Compound  Symmetry  Functional  Result
HfZr2Sn  P4/mmm  r2SCAN  Sn 5p PDOS per atom integrated over occupied states 3.1; centre of gravity of the occupied Sn 5p states with respect to the Fermi energy -3.14 eV
TiNb4Zn  No. 123  r2SCAN  Ti 3d PDOS per atom integrated over occupied states 2.8; centre of gravity of the occupied Ti 3d states with respect to the Fermi energy -1.14 eV; Nb 4d PDOS per atom integrated over occupied states 4.4; centre of gravity of the occupied Nb 4d states with respect to the Fermi energy -1.66 eV; Zn 3d PDOS per atom integrated over occupied states 9.9; centre of gravity of the occupied Zn 3d states with respect to the Fermi energy -7.18 eV
NbCoSi  No. 129  r2SCAN  Nb 4d PDOS per atom integrated over occupied states 4.3; centre of gravity of the occupied Nb 4d states with respect to the Fermi energy -2.74 eV; Co 3d PDOS per atom integrated over occupied states 8.0; centre of gravity of the occupied Co 3d states with respect to the Fermi energy -2.27 eV; Si 3p PDOS per atom integrated over occupied states 2.9; centre of gravity of the occupied Si 3p states with respect to the Fermi energy -4.09 eV
BaGa2Al2  No. 139  r2SCAN  Al 3p PDOS per atom integrated over occupied states 2.3; centre of gravity of the occupied Al 3p states with respect to the Fermi energy -2.98 eV